## Na₄GaAlTa₂O₁₀ (Pmc2₁)
at 0 K, r2SCAN results
max. clamped EO coefficient rij: 27.37 pm/V
largest clamped electro-optic figure of merit n³r/ε with ε along the field: 6.39 pm/V
maximum clamped electro-optic figure of merit n³r: 189.5 pm/V

## LiBa2InTe3 (P-3m1)
at 0 K, the Pockels tensor results
max. clamped EO coefficient rij: 0.00 pm/V
clamped (n³r/ε)_max with ε along the field: 0.00 pm/V
largest product of refractive index cubed and clamped Pockels coefficient: 0.00 pm/V

## silver niobium oxide (AgNbO₃) (Pmc2₁)
at 0 K, r2SCAN results
max. clamped EO coefficient rij: 70.93 pm/V
maximum clamped electro-optic figure of merit n³r: 1055.8 pm/V
largest clamped electro-optic figure of merit n³r/ε with ε along the field: 11.79 pm/V

## ScAlN2 (P3m1)
at 0 K, r2SCAN results
max. clamped EO coefficient rij: 2.95 pm/V
largest clamped electro-optic figure of merit n³r/ε with ε along the field: 3.22 pm/V
maximum clamped electro-optic figure of merit n³r: 38.4 pm/V